Computed values

(101)-oriented α-cristobalite SiO$_2$ with 4.9 single surface silanol groups per square nanometer, etch step (*O)2TiF2 + H2O(g) → (*O)TiF2(OH) + *OH (H2O breaking the Ti-O back bond; once the site has reacted with 1 HF; Ti in place of the reacting Si atom; the site also has a dative bond to *OH), 1.63 nm² cell by transition-state theory on HSE06-D3(BJ)//r2SCAN+rVV10 (remark: r2SCAN+rVV10 missed its lab check on barriers) -> log10 of the rate of crossing the barrier in s⁻¹ (from the gas at 1 Torr, per free site, 25 °C) -4.4, log10 of the rate of crossing the barrier in s⁻¹ (from the gas at 1 Torr, per free site, 250 °C) -1.8, log10 of the rate of crossing the barrier in s⁻¹ (from the gas at 1 Torr, per free site, 600 °C) -0.3, log10 of the rate constant of crossing the barrier in s⁻¹ (from the adsorbed state, 25 °C) -2.8, log10 of the rate constant of crossing the barrier in s⁻¹ (from the adsorbed state, 250 °C) 3.6, log10 of the rate constant of crossing the barrier in s⁻¹ (from the adsorbed state, 600 °C) 7.1
free-standing (101) slab of polar orthorhombic (Pca21) HfO$_2$ with 8 cation layers, polar axis c, at +1.5% biaxial strain, bare by r2SCAN+rVV10 (remark: not checked against measurements; it may have no barrier to the lower form; only metastable) -> mean bond length of O bound to 2 cations (at the polarization's negative face) 2.01 Å, mean Bader charge of O bound to 2 cations (at the polarization's negative face) -1.27 e, mean bond length of O bound to 3 cations (at the polarization's negative face) 2.10 Å, mean Bader charge of O bound to 3 cations (at the polarization's negative face) -1.30 e
gas-phase protolysis Al(CH3CH(CH3)O)(CH3)2 + HCOOH → Al(CH3CH(CH3)O)(HCOO)(CH3) + CH4 by PBE0-D3(BJ)//ωB97X-D3(BJ) (remark: the same calculation in ωB97M-V missed its lab check on activation energies) -> activation enthalpy at 298 K (from separated reactants, singlet path) -74.4 kJ/mol
the gas-phase reaction Rh(EtCp)(cod) → Rh(CH3)(cod) + cyclo[C(CH2)CHCHCHCH], cod: 1,5-cyclooctadiene by ωB97M-V//PBE0-D3(BJ) (remark: not checked against measurements) -> reaction enthalpy at 298 K 321.1 kJ/mol
aqueous conversion of [ReO3(OH)(H2O)] (distorted trigonal bipyramidal, singlet) to [ReO3(OH)] (tetrahedral, singlet), balanced by liquid water by PBE0-D3(BJ)/SMD//B3LYP-D4 with no outer waters (remark: not checked against measurements) -> standard Gibbs energy change at 25 °C -14.0 kJ/mol
amorphous 2:1:2 indium-gallium-zinc oxide, O atom (bonded to 2 In and 2 Zn; 3.70 Å from the defect) at interstitial H (charge -1; as a hydroxyl; nearest metals Ga at 2.5 Å, Ga at 2.6 Å, Zn at 2.7 Å, Zn at 2.7 Å and Zn at 3.0 Å) by LAK on r2SCAN geometries (remark: such values missed their lab check; a learned potential made the glass; it may ionize in a larger cell; metals trap two of the electrons, and in HSE06 such forms are almost never as stable as charge +1; includes a lasting rearrangement of the glass) -> quadrupole coupling C_Q of ¹⁷O -1.67 MHz
gaseous BCl2(OEt), name: dichloro(ethoxy)borane by ωB97M-V without VV10//ωB97X-D3(BJ) (remark: not checked against measurements) -> mean static electronic polarizability 10.5 Å³
amorphous Ga-Zn-O with Ga:Zn = 1:1, O atom (bonded to 1 Ga and 2 Zn; 3.58 Å from the defect) at an O vacancy (charge +2; the missing O was bonded to 2 Ga and 1 Zn; nearest metals Ga at 1.9 Å, Ga at 2.0 Å, Zn at 2.2 Å, Zn at 3.1 Å and Ga at 3.2 Å) by HSE06 on r2SCAN geometries (remark: such values missed their lab check; a learned potential made the glass) -> quadrupole coupling C_Q of ¹⁷O 4.49 MHz
amorphous InGaZnO4 of low density (5.53 g/cm³), O atom (bonded to 2 In and 2 Zn; 2.70 Å from the defect) at interstitial H (charge +1; as a hydroxyl; nearest metals In at 2.6 Å, In at 2.6 Å, Ga at 2.8 Å, Zn at 3.1 Å and In at 3.1 Å) by HSE06 on r2SCAN geometries (remark: such values missed their lab check; a learned potential made the glass; includes a lasting rearrangement of the glass) -> quadrupole coupling C_Q of ¹⁷O 2.57 MHz
amorphous 3:1:1 indium-gallium-zinc oxide, O atom (bonded to 4 In; 3.47 Å from the defect) at an O vacancy (charge +2; the missing O was bonded to 2 In and 2 Zn; nearest metals In at 2.0 Å, Zn at 2.3 Å, Zn at 2.3 Å, In at 3.0 Å and Zn at 3.4 Å) by DFT-r2SCAN (remark: not checked against measurements; a learned potential made the glass; includes a lasting rearrangement of the glass; without the cell's charged background, about 0.2 eV higher per unit of positive charge; with the core hole its sign may differ) -> initial-state O 1s binding-energy shift (relative to its element's mean in the defect-free film) 0.53 eV, initial-state O 1s binding-energy shift (relative to the same atom without the defect) 0.03 eV
the reaction CHOH* → CH* + OH* on Ni-terminated δ-Ni2Si(100) (axes b < a < c) by optB88-vdW//rev-vdW-DF2 (remark: not checked against measurements) -> reaction energy (each species adsorbed separately) -0.71 eV
vacant Si site near the boundary between SiO$_2$ and a Si(110) substrate, 8.6 Å into the Si from interface 1, at a site bonded to 4 Si by DFT-HSE06 (remark: one site in one model; one charge is only metastable; this method missed its lab check) -> vertical level above valence band of Si (charge +2 to +1) 0.03 eV, relaxation energy after the vertical transition (charge +2 to +1) 0.17 eV, vertical level above valence band of Si (charge +1 to +2) -0.36 eV, relaxation energy after the vertical transition (charge +1 to +2) 0.22 eV, mass-weighted displacement ΔQ between the charge states (+2/+1) 4.7 amu^½ Å